Simulation summary

aluminum nitride AlN, point defect Sb_N, charge -1, spin 1/2, about Cs symmetry, nucleus: N with 4 Al at 1.86 to 1.92 Å, 1.92 Å from the atom with the most spin, mean of 2 alike by DD-PBE0 on HSE06 geometries -> isotropic ¹⁴N hyperfine coupling a 36.9 MHz, axial ¹⁴N hyperfine coupling b (A∥ = a + 2b) 2.21 MHz, quadrupole coupling eQVzz/h of ¹⁴N -1.04 MHz, net spin on the atom (in its Voronoi cell) 0.057 electrons